DFT results

## AlSb with 4% GaSb, doped with 10^18.35 cm⁻³ Zn, grown at 450 °C with anion share 0.5 and 10^−3 bar of hydrogen, annealed at 350 °C
VASP (PBEsol) results
base-10 logarithm of the hole concentration per cm³: 18.30
acceptor level EA: 0.0295 eV
supersaturation in energy terms: -0.499 eV

## (111)-oriented diamond with surface coverages of ⅓ OH and ⅔ H under an applied strain of −1.5%
HSE06 results
surface ionization potential: 4.35 eV

## ScCuGa3 (I4mm)
r2SCAN results
V/N: 16.5 Å³/atom

## cubic Os2ZrAl (Fm-3m)
r2SCAN results
computed energy gap: 0.00 eV

## TaReO6 (R3)
r2SCAN+rVV10 results
V/N: 12.9 Å³/atom

## Tl3SbO3 (P21/c)
HSE06 results
computed min. direct gap: 2.42 eV

## GdOCl (P4/nmm)
r2SCAN results
largest atom-resolved magnetic moment: 6.86 Bohr magnetons
saturation magnetic polarisation Js: 0.00 T
magnetic energy difference ΔE = E_other − EFM (lowest-energy other order): -4 meV per magnetic atom

## In4P3As on GaIn3As3Sb at −1.2% strain, cation first
VASP (PBE) results
remark: positive if it keeps its carrier in the second material
valence-band offset ΔEv: 0.420 eV
conduction-band offset ΔEc: 0.336 eV

## sodium-doped SnS with a dopant concentration of 10^19.65 cm⁻³, annealed at 250 °C after growth at 250 °C, an anion share of 1 and a hydrogen partial pressure of 10^−2 bar
VASP (PBEsol with hybrid band edges) results
remark: hydrogen from H2 or its compound with the anion, whichever gives it the lower chemical potential
base-10 logarithm of the hole concentration per cm³: 19.65
base-10 logarithm of the compensating charge per cubic centimeter: 12.57
supersaturation in energy terms: 0.0336 eV

## PbMnO3 (P4mm)
r2SCAN+U results
V/N: 12.1 Å³/atom

## defect chalcopyrite cadmium gallium telluride
r2SCAN+rVV10 results
ΔEf: -0.44 eV atom⁻¹

## rhombohedral Na3Er2Cl9 (R32)
r2SCAN results
crystal density: 3.14 g/cc
ΔE vs. competing phases: 11 meV atom⁻¹

## zinc-doped GaSb with a dopant concentration of 10^20.01 cm⁻³, annealed at 400 °C after growth at 700 °C, an anion share of 0.7 and a hydrogen partial pressure of 10^−1 bar
HSE (33% exact exchange) with PBEsol spin-orbit shift results
acceptor level EA: 0.0106 eV

## hexagonal BaRh (P63/mmc)
r2SCAN results
net spin moment: 0.00 Bohr magnetons per atom

## chalcopyrite lithium aluminum ditelluride
HSE06 results
computed min. direct gap: 3.09 eV

## trigonal LiNb2O4 (P-3m1)
r2SCAN results
computed energy gap: 0.00 eV